{"compound": "NiAgAl3", "space_group": "P3m1, No. 156", "method": "MACE-MPA-0 (machine-learned potential)", "mixing enthalpy with respect to P-3m1 Ag2Al3 and P-3m1 Ni2Al3 [meV per atom]": 14.45}